Calculated properties

When ordered Ge₀.₁₂₅Si₀.₈₇₅ (P6₃mc, hexagonal) is calculated with r2SCAN, the rigidity modulus is 67 GPa and the Young's modulus E is 162 GPa.
We ran r2SCAN on KAu3Ga4 (P4/mmm) and found that its rigidity modulus is 15 GPa and its Young's modulus E is 43 GPa.